Computed values

formula	space group	theory	V/N [Å^3/atom]
SrRu2O6	P63/mcm	N12	13.5